First-principles data

We ran r²SCAN+rVV10 on Co2TiWO8 in Amm2 (remark: not the ground state; doubtful: it includes the strain energy of another functional's geometry) and found that its formation energy from the elements is -1.95 eV atom⁻¹.
We ran r2SCAN meta-GGA on Mg2HfGeO6 in R3 and found that its volume per atom is 10.4 Å^3/atom.
When Tl$_2$Ti$_2$V$_2$O$_{11}$ in C2/m is calculated with PBE+U, the volume per atom is 12.6 Å^3/atom.
When MoSSe in P6$_3$mc is calculated with PBE+D3(BJ), the formation energy from the elements is -0.84 eV atom⁻¹.
We ran DFT (PBE) on Hf3ZrO8 in Amm2 (+3.38% shear strain between [010] and [100]) and found that its calculated direct gap E$_g$,dir is 4.296 eV.
We ran DFT (PBEsol) on Na$_6$SiWO$_8$ in P2 (+1% biaxial strain parallel to (100)) (remark: doubtful) and found that its electron effective mass is 3.57 m₀.
We ran Stillinger-Weber (force field) on HgZnS2 in P3m1 (+1% biaxial strain in the (10-10) plane, other dimensions held) and found that its total energy per atom referenced to zero strain is 2.569 meV atom⁻¹ and its direction-averaged in-plane stress σ$_{ip}$ (positive for tension) is 1.778 GPa.
We ran DFT (PBE) on Sb$_2$FeNiS$_2$ in Pm (in the Nb$_2$FeNiS$_2$ lattice) (remark: doubtful) and found that its average nearest-neighbour interatomic distance is 2.188 Å and its mean Sb-site bond distance (CN = 8) is 2.770 Å.